| Formula | System | Functional | Remark | Result |
|---|---|---|---|---|
| Si_Ge in free-standing puckered monolayer GeSe | - | HSE06 | a charge is only barely stable | favored charge state with the Fermi energy at the gap centre 0.00 e; highest stable charge state 0.00 e; lowest stable charge state -2 e |
| GaAlAs2 (P-4m2) at a substitutional C doping level of 1.4×10²¹/cm³ (6.25% of As positions) | ordered alloy supercell, periodic charge-neutral doping, pristine r2SCAN lattice constants, SOC not included | TASK on r2SCAN geometries | the same calculation in HSE06 missed its lab check | optical effective mass along c of the undoped host in the rigid-band approximation at the same hole concentration 0.503 mₑ; optical (conductivity) effective mass of holes normal to the c axis (undoped host, RBA, same carrier density) 0.503 mₑ |
| elementary step CH2CN* → CHCN* + H* on the Al/Cu-terminated η2-CuAl(001) surface, with cell axes ordered b < c < a | - | harmonic transition-state theory on rev-vdW-DF2 | this method missed its lab check on barriers | log10(k1/s⁻¹), forward step, T = 200 °C 1.9; log10(k1/s⁻¹), forward step, T = 300 °C 3.9; log10(k1/s⁻¹), forward step, T = 400 °C 5.2; common logarithm of the rate constant of the back reaction in s⁻¹ per site, at 300 °C and unit coverages 5.7 |
| free-standing (001) slab of polar orthorhombic (Pca21) ZrO2 with 6 cation layers | c-axis polarization, (1×2) surface cell, passivated with 2 OH⁻ at the positive polar face and 2 H⁺ at the negative polar face, 1 Sn on Zr sites in a 53 Å² cell, dopants mid-film | r2SCAN+rVV10 | not checked against measurements | average effective coordination number of Sn 6.0; average Sn bond length 2.093 Å; average atoms-in-molecules (AIM) charge on tin 2.56 e; mean change in the vectors of bonds distant from the dopant sites 0.01 Å |
| uncovered (111) face of platinum | Si atom (in C3H9Si; bonded to 3 C, and to Pt of the surface) of the adsorbed product of the step SiHMe3 → SiMe3* + H*, surface coverage 0.94 nm⁻² | PBEsol ΔSCF on r2SCAN+rVV10 geometries | its lab check passed, but had no case like this; the program warned about the relaxation's electronic state; the product may have lower forms | binding energy of the Si 2p3/2 photoemission line (zero at the Fermi level, calibrated using one measured line) 99.05 eV |
| In-Ga-Zn oxide (amorphous, 2:1:1 metal atomic ratio) | Zn atom (bonded to 4 O; 3.81 Å from the defect) at an O vacancy (charge 0; the missing O was bonded to 3 In and 1 Zn; nearest metals Zn at 1.5 Å, In at 2.1 Å, In at 2.1 Å, In at 2.6 Å and In at 3.5 Å) | HSE06 on r2SCAN geometries | such values missed their lab check; a learned potential made the glass; it may ionize in a larger cell | ⁶⁷Zn quadrupole coupling C_Q (eQV_zz/h) 21.5 MHz |
| bare monoclinic HfO2(-111) | C atom (in CF; bonded to F, and to O and Hf of the surface) of reacted CF2 (split into CF (on Hf and O) and F (on Hf)), coverage 0.76 per nm² | r2SCAN ΔSCF on r2SCAN+rVV10 geometries | its lab check passed, but had no case like this; other products may be lower; less sure, as electrons probably drifted into a level that the hole pulls down | C 1s binding energy (referenced to the vacuum level of the adsorbate-free surface, calibrated to one measured line) 293.60 eV |
| grain-boundary diffusion of W along the (20-21)[1-210] symmetric tilt boundary of hcp Ru | - | RPBE | the same calculation in r2SCAN missed its lab check | [1-210] diffusion activation energy, migration plus any defect formation 2.95 eV; [10-1-4] diffusion activation energy, migration plus any defect formation 4.10 eV; activation energy difference relative to bulk diffusion, along the easiest direction -1.96 eV; activation energy of the triple product sδD_gb minus that of bulk diffusion (easiest direction) -2.14 eV |